crystal; symmetry; system; functional; computed band gap [eV]
Mg2NF; I41/amd; (001) surface, 10.0 Å film; DFT (r2SCAN); 2.43